{"compound": "Li3BN2", "space_group": "P42/mnm", "method": "r2SCAN+rVV10", "density [g/cm³]": 1.80, "energy above competing phases [meV/atom]": -201, "cohesive energy [eV/atom]": 4.44, "experimental value": "Li3BN2 (α, tetragonal, P42212): density 1.75 g/cm³ (experimental density)"}
{"compound": "ZnBaSi", "space_group": "P4/nmm", "method": "DFT-PBE", "density [g/cm³]": 4.92, "energy above competing phases [meV/atom]": 34, "cohesive energy [eV/atom]": 2.88, "states at Fermi level [per eV per atom]": 0.12}
{"compound": "SnLuRbO4", "space_group": "Pnma", "method": "DFT-r2SCAN", "density [g/cm³]": 7.34, "energy above competing phases [meV/atom]": 38, "cohesive energy [eV/atom]": 5.32}
{"compound": "PbPd2Ca3Sr2", "space_group": "I-42m", "method": "DFT-r2SCAN", "density [g/cm³]": 4.85, "energy above competing phases [meV/atom]": 36, "cohesive energy [eV/atom]": 3.23, "states at Fermi level [per eV per atom]": 0.55}
{"compound": "LaHO", "space_group": "Pnma", "method": "vdW-DF-cx", "density [g/cm³]": 6.00, "energy above competing phases [meV/atom]": -44}
{"compound": "WO2I2 (tungsten(VI) dioxydiiodide)", "space_group": "Imm2", "method": "DFT-r2SCAN", "density [g/cm³]": 6.16, "energy above competing phases [meV/atom]": -28, "cohesive energy [eV/atom]": 4.57, "experimental value": "WO2I2 (monoclinic): density 6.39 g/cm³ (298 K)"}
{"compound": "Cr2BrCl2F", "space_group": "Pm", "method": "r2SCAN+rVV10", "density [g/cm³]": 3.40, "energy above competing phases [meV/atom]": 95, "cohesive energy [eV/atom]": 3.65}
{"compound": "LaPb2F7", "space_group": "I4", "method": "DFT-r2SCAN", "density [g/cm³]": 7.28, "energy above competing phases [meV/atom]": 9}